Computed values

formula & symmetry & case & method & remark & result \\
\hline
C4 Nb4 Ti1 & I4/m & under uniaxial strain of -1% in the [110] direction & HSE & - & N(E) within ~0.2 eV of E$_{F}$ 0.329 states/eV per atom \\
Co1 O4 Ti2 & Fd$\bar{3}$m & - & MACE-MPA-0 (machine-learned potential) & without LO-TO splitting & highest Γ-point phonon frequency 489 1/cm \\
UPdIn & P-62m & - & r²SCAN & doubtful: it includes the strain energy of another functional's geometry & formation energy per atom -0.4 eV per atom \\
Co1 Ta1 & Pm$\bar{3}$m & -1% equibiaxial strain in (001) & PET-OMat-S (machine-learned potential) & not the ground state & atomic volume 14 Å3/atom \\
C$_{2}$H$_{18}$CdN$_{2}$O$_{12}$S$_{2}$ & P$\bar{1}$ & at p = 1 GPa & r2SCAN+D3(BJ) & - & electron effective mass 0.85 m₀ \\
Bi1 Fe2 O6 Sc1 & R3 & without spin polarization & r²SCAN & - & a-axis length 5.255 Å; lattice constant c 13.12 Å; density ρ 7.332 g/cm3; ⟨d$_{NN}$⟩ 1.978 Å \\
La3 N2 Sn1 & I4/mmm & - & SCAN & doubtful: it includes the strain energy of another functional's geometry & formation energy per atom -1.3 eV per atom \\
C17H10N5O8Se4 & P-1 & on the lattice of C17H10N5O8S4 & r2SCAN+D3(BJ) & - & calculated VBM–CBM gap 0.9 eV \\